DFT results

1. α-quartz SiO2 (P3221), Y on Si's site, charge +1, spin 1, about C1 symmetry, nucleus: O with 1 Si at 1.66 Å, with the most spin: HSE06 (remark: a lower, rearranged state exists) spin-up minus spin-down p occupation in the atom's PAW sphere 0.736 electrons